| crystal | symmetry | case | experiment | theory | remark | E_f [eV atom⁻¹] |
|---|---|---|---|---|---|---|
| L10 AuNi | - | in the ferromagnetic phase | - | GGA-PBE | - | 0.09 |
| In₂Sc₂BN₅ | R3m | - | - | PET-OMat-S (machine-learned potential) | - | -0.30 |
| anatase TiO2 | I41/amd | started as C2/c | formation enthalpy = -939.7 kJ/mol (anatase, 298 K) | MACE-MPA-0 (machine-learned potential) | - | -3.21 |
| Tl3Cl2Br | P-6m2 | - | - | GGA-PBE | - | -0.99 |
| ReMoW₂Te₈ | Pm | - | - | PBE+D3(BJ) | - | -0.10 |
| Pd₂LaSi | R3̄m | - | - | GGA-PBEsol | - | -0.84 |
| BaCaF2Cl2 | R-3m | - | - | GGA-PBEsol | doubtful: it includes the strain energy of another functional's geometry | -2.93 |
| Al₃In₂SbAs₄ | Cm | - | - | PBE+D3(BJ) | - | -0.25 |
| MgY4ScIr2 | R-3m | - | - | SevenNet-l3i5 (machine-learned potential) | - | -0.39 |
| Co₃Hf₃Ge₂Si | P6̄2m | - | - | LDA | doubtful: it includes the strain energy of another functional's geometry | -0.79 |
| SnCo₂CeGe | I4mm | - | - | GGA-PBE | - | -0.41 |
| NbHfO₄ | R3̄m | - | - | SCAN | doubtful: it includes the strain energy of another functional's geometry | -3.13 |
| MoVTaC₂ | R3m | - | - | r²SCAN | - | -0.47 |
| Nb₂TiHf₂N₅ | R3m | - | - | r²SCAN | doubtful: it includes the strain energy of another functional's geometry | -1.60 |
| ZnCd₂Se₃ | Imm2 | - | - | GGA-PBE | - | -0.65 |
| Ta₂CuP₃F₃ | Cm | - | - | SevenNet-0 (machine-learned potential) | doubtful: it includes the strain energy of another functional's geometry | -1.06 |